We ran harmonic transition-state theory on optB88-vdW//rev-vdW-DF2 on the reaction Al(C2H5)3* → Al(C2H5)2* + C2H5* on Al/Sc-terminated Al3Sc(111) precovered with 5.2 C2H5 per nm² (1.16 nm² cell) (remark: the same calculation in rev-vdW-DF2 missed its lab check on clean surfaces' barriers; the layer rearranges into a higher form than its reference, and a lower one may exist; may be too fast, as any rise to the separated fragments isn't counted) and found that its lg(k_fwd/s⁻¹) at 200 °C is -12.5, its lg(k_fwd/s⁻¹) at 300 °C is -8.6, its lg(k_fwd/s⁻¹) at 400 °C is -5.9 and its log10 of the probability of reaction per impinging gas molecule at 300 °C, provided the layer does not block it is -19.0.

We ran HSE06//r2SCAN+rVV10 on the removal of one surface atom as SiCl4(g) on Si(111), with one OH on each top Si atom, after replacing 5.2 OH per nm² by Cl (1.15 nm² cell) (remark: not checked against measurements; an upper bound) and found that its lowest-energy removal cost among the sites examined, any ligands taken off the surface is 6.13 eV.

When a Hf atom (bonded to 7 O at 2.04 to 2.36 Å; 3.1 Å from the defect's centre; 3.0 Å into the amorphous HfO2 from the interface) at an O vacancy with added 2 H (charge 0; at the interface) in a stack of Si(001) with an overlayer of HfO2 is calculated with HSE06 ΔSCF (remark: atoms' shifts narrowly missed their lab check; one small model of the interface; the frozen core made Hf's shifts 21% too large in test molecules), the XPS binding-energy shift of Hf 4f from the same atom's defect-free value is -0.12 eV.

We ran PBEsol on r2SCAN geometries on La diffusing by the vacancy mechanism in Ni2Al3 in P-3m1, No. 164 (occupying the Ni lattice site, associated with a missing Ni atom) (remark: the same calculation in r2SCAN missed its lab check; an upper bound) and found that its E_a for diffusion at constant c_v is 1.96 eV.

When the recoil ejection of AlF from the surface of bare α-Al2O3(0001) treated so that O is replaced by 2 F (5.1 per nm²) (16.07 eV outward normal kick, whole AlF moiety with shared ligands, anchored by 2 Al-O, 2 Al-F and 1 F-Al bonds, Al 1.70 Å below the highest atom, 1.37 nm² cell, 0 K, 1 trajectory) is calculated with r2SCAN molecular dynamics, the angle between the AlF2 velocity and the surface normal at the moment of escape is 47 deg, the in-plane translational energy of AlF2 on leaving the surface is 0.65 eV, the rotational and vibrational kinetic energy of AlF2 on leaving the surface is 1.06 eV, the slab kinetic energy as AlF2 clears the surface is 2.32 eV and the displacement of the most displaced slab atom as the departing AlF2 clears the surface is 1.00 Å.

When the polar Pca2₁ phase of Hf0.5Zr0.5O2 with 12.5 cat.% Gd and F on 6.25% of anion sites (cell relaxed to zero stress, single Hf14Zr14Gd4O60F4 SQS, all units switched together via the tetragonal structure) is calculated with HSE06 on r2SCAN+rVV10 geometries (remark: not checked against measurements; the tetragonal structure is distorted), the energy barrier for polarization reversal is 52.1 meV per formula unit.

We ran rev-vdW-DF2 on the band of the Zn-O stretch of OH bonded to Zn (mixed with the Zn-O stretch of O bonded to Si and Zn; one mode per cell) at the reacting site before the step Zn-O-H* + HfCl4 → Zn-O-HfCl3* + HCl (earlier: ZnMe2 binds at O-H and loses Me as CH4, then H2O replaces the grafted group's Me with OH, releasing CH4) on α-cristobalite SiO2(101) with 4.9 single silanols per nm² (1.6 nm² cell) (remark: such values missed their lab check in r2SCAN+rVV10; less sure, as it couples to atoms that were held) and found that its harmonic wavenumber is 649 cm^-1.

When the recoil ejection of IrO from the surface of Ir(111), with a quarter layer of O in fcc hollows (2×2) (IrO incl. shared ligands, outward surface-normal recoil of 9.908 eV (one trajectory), 9 Ir-Ir and 2 O-Ir surface bonds, Ir 1.22 Å below the top atom, 1.02 nm² cell, 0 K) is calculated with r2SCAN molecular dynamics, the net spin moment inside the atomic spheres of the IrO at 17.04 fs is 0.00 μ_B, the net spin moment inside the atomic spheres of the IrO at 38.04 fs is 0.00 μ_B, the net spin moment inside the atomic spheres of the IrO at 59.04 fs is 1.55 μ_B, the net spin moment inside the atomic spheres of the IrO at 83.04 fs is 1.69 μ_B, the net spin moment inside the atomic spheres of the IrO at 115.93 fs is 1.65 μ_B and the net spin moment inside the atomic spheres of the IrO at 154.93 fs is 2.34 μ_B.

We ran r2SCAN+rVV10//rev-vdW-DF2 on the reaction MoF6* → MoF5* + F* on Mo(110) precovered with 10.7 CO per nm² (1.12 nm² cell) (remark: the same calculation in rev-vdW-DF2 missed its lab check on clean surfaces' barriers; any barrier to entering the layer is left out) and found that its transition-state energy referenced to the vapor-phase reactant is -0.78 eV.

We ran r2SCAN ΔSCF on HSE06 geometries on an O atom (bonded to 3 In at 2.16 to 2.39 Å and 1 Hf at 2.19 Å; 4.6 Å from the defect's centre; 1.1 Å into the amorphous In3GaZn2O8 from the interface) at an O vacancy (charge 0; 0.5 Å into the amorphous In3GaZn2O8 from the interface) in a stack of a-HfO2 on a-In3GaZn2O8 (remark: atoms' shifts narrowly missed their lab check; one small model of the interface) and found that its O 1s binding energy shift relative to the average inside the defect-free amorphous In3GaZn2O8 is 0.12 eV.

We ran HSE06 on r2SCAN+rVV10 geometries on a free-standing Hf0.5Zr0.5O2 slab (parent phase: polar orthorhombic Pca21, orientation: (101), cation layers: 8) (polarization along the c axis, alternating Hf/Zr layers, coverage of 1 HF per 37 Å² on each surface) (remark: this method missed its lab check; it may have no barrier to the lower form; sensitive to the arrangement of H; only metastable; the k-mesh can miss a band edge) and found that its ionisation potential from the bulk valence band maximum at the positively polarised face is 7.39 eV and its E_vac − E_VBM(bulk) at the negative polar surface is 9.77 eV.

We ran DFT-PBEsol on polar orthorhombic (Pca21) Hf0.5Zr0.5O2 with Y on 6.25% of the cation sites and P on 6.25% of the cation sites (stress-free, one quasi-random Hf14Zr14Y2P2O64 cell, single domain, axis 1 the long one and 3 along the polarization as counted from fluorite) (remark: not checked against measurements; functionals disagree widely) and found that its piezo coefficient d33 is 0.5 pm/V and its effective piezoelectric coefficient d33,f of a clamped film along c is -1.93 pm/V.

We ran DFT (LDA) on a bilayer of ZrSSe (S-Zr-Se from the bottom) on PtSe2 in AbC BcA stacking (sites lettered from the bottom, anions in capitals, strained to a common lattice) (remark: not checked against measurements) and found that its energy difference ΔE from the AbC AbC configuration is 35.86 meV per unit cell, its interlayer spacing d (between the facing atomic planes) is 2.895 Å, its Δφ (electrostatic potential in vacuum, above minus below) is -192.9 mV, its rigid-layer shear mode frequency is 12.8 cm^-1 and its interlayer breathing mode of rigid layers is 31.0 cm^-1.

We ran ωB97M-V//ωB97X-D3(BJ) on gaseous NbF4(NEtMe) (name: (ethylmethylamido)tetrafluoroniobium) (remark: not checked against measurements; the ion is at best metastable) and found that its ionization energy (adiabatic) is 8.73 eV.

We ran r2SCAN+rVV10 + harmonic transition-state theory on rescaled r2SCAN geometries and vibrations on S migration by the interstitial mechanism in TaSi2 in P6222 (at rest S takes a site of Si and pushes that atom out, in the fastest direction, along [001]) (remark: not checked against measurements; one saddle of the network is mostly a move of host atoms, with an assumed prefactor; most of the impurity would be trapped at vacancies, so a measured diffusivity would be lower; reaching this path from the most stable site may cost more) and found that its log10 of the diffusion coefficient in m²/s at 100 °C is -17.0, its log10 of the diffusion coefficient in m²/s at 400 °C is -12.6, its log10 of the diffusion coefficient in m²/s at 800 °C is -10.6, its apparent activation energy of the diffusion coefficient at 400 °C is 0.72 eV and its log10 of the diffusion pre-exponential factor D_0 (m²/s) at 400 °C is -7.2.

We ran DFT-r2SCAN on a free-standing wire, 0.48 nm across and running along [110], of W2N in I4_1/amd, No. 141 (wire stoichiometry W6N3, 9 atoms in the 1D unit cell) (remark: not checked against measurements; partly reconstructed from the ideal cut; magnetic here, unlike the bulk, perhaps spuriously) and found that its energy ΔE above the bulk crystalline phase (T = 0 K) is 1.685 eV/atom and its effective surface energy γ_eff at 0 K (excess energy per nominal area) is 2.67 J m-2.

When the etch step *SnF + HF(g) → *SnF-F + H (on 1 O) (HF splitting its H-F bond; once the site has reacted with 1 HF) on rutile-structured SnO2 (110) surface without adsorbates (computational cell spanning 1.29 nm² in the surface plane) is calculated with r2SCAN+rVV10 (remark: sensitive to the slab's thickness), the energy of the highest occupied state of the initial slab, referenced to vacuum is -7.88 eV, the energy of the lowest unoccupied state of the initial slab, referenced to vacuum is -6.44 eV and the transition-state shift in the cell's outward dipole moment, referenced to the surface before the step is -0.08 e Å.

When the reaction of SiCl3CH3 with HCl to form SiCl4 and CH4 in the gas phase is calculated with PBE0-D3(BJ)//ωB97X-D3(BJ) (remark: the same calculation in ωB97M-V missed its lab check on activation energies), the activation enthalpy at 298 K relative to the separated reactants on the singlet surface is 194.8 kJ mol⁻¹.

When Sn diffusing by the vacancy mechanism in W2C in P-31m, No. 162 (occupying the W lattice site, associated with a missing W atom) is calculated with PBEsol on r2SCAN geometries (remark: not checked against measurements; the host rearranges differently round the pair and the lone vacancy), the solute–vacancy binding energy (positive = attractive) is 1.38 eV.

When amorphous Ru48Si12O40 (melt-quenched) is calculated with DFT-PBEsol (remark: its elements have begun to separate, so it may depend on the cell's size; not fully relaxed; a learned potential made the glass), the mass density is 7.34 g/cc.

When SiClF2(ads) → SiClF(ads) + F(ads) on CoSi2(110) with mixed Co/Si termination is calculated with rev-vdW-DF2, the breaking Si-F bond distance at the TS is 2.48 Å, the ν‡ (magnitude of the imaginary frequency, fixed slab) is 45 cm^-1, the Bader charge on the adsorbate in the transition state (net) is -0.60 e and the zero-point vibrational energy correction to the forward reaction barrier is -0.03 eV.

We ran transition-state theory on r2SCAN+rVV10 on an isolated Fe adatom on Au(100) (remark: this method missed its lab check on barriers) and found that its surface-diffusion hop rate per path, lowest-barrier direction, 25 °C is 2.9e-05 s⁻¹, its surface-diffusion hop rate per path, lowest-barrier direction, 100 °C is 0.087 s⁻¹, its surface-diffusion hop rate per path, lowest-barrier direction, 250 °C is 800 s⁻¹ and its surface-diffusion hop rate per path, lowest-barrier direction, 400 °C is 130000 s⁻¹.

When the MnP-type NiSi (011) twin boundary with Mo in place of Si (1.51 solute atoms/nm²) is calculated with DFT-PBEsol (remark: not checked against measurements; the solute's site lies off the boundary plane), the segregation energy from the same sort of site in bulk NiSi (negative if bound) at the most stable site is -0.01 eV.

We ran r2SCAN ΔSCF on HSE06 geometries on a Ga atom (bonded to 3 O at 1.78 to 1.81 Å and 1 F at 1.90 Å; bonded to the added F; 0.9 Å into the amorphous In3GaZn2O8 from the interface) at an O vacancy with added F (charge +1; 1.2 Å into the amorphous In3GaZn2O8 from the interface) in a stack of a-Al2O3 on a-In3GaZn2O8 (remark: atoms' shifts narrowly missed their lab check; one small model of the interface) and found that its XPS binding-energy shift of Ga 2p from the same atom's defect-free value is 0.88 eV.